When the reaction SiH3Cl(g) → SiH2Cl* + H* (dissociative adsorption) at the two atoms of one dimer (bare Si and bare Si) on clean Si(001)-2×1 (2.36 nm² cell) is calculated with transition-state theory on r²SCAN+rVV10 (remark: this method missed its lab check on barriers), the log10 of the rate of crossing the barrier in s⁻¹ (from the gas at 1 Torr, per free site, 400 °C) is 4.0, the log10 of the rate of crossing the barrier in s⁻¹ (from the gas at 1 Torr, per free site, 600 °C) is 3.5, the log10 of the rate of crossing the barrier in s⁻¹ (from the gas at 1 Torr, per free site, 800 °C) is 3.3, the log10 of the rate of crossing the barrier in s⁻¹ (from the gas at 1 Torr, per free site, 1000 °C) is 3.1, the log10 of the rate constant of crossing the barrier in s⁻¹ (from the adsorbed state, 400 °C) is 11.5 and the log10 of the rate constant of crossing the barrier in s⁻¹ (from the adsorbed state, 600 °C) is 11.7.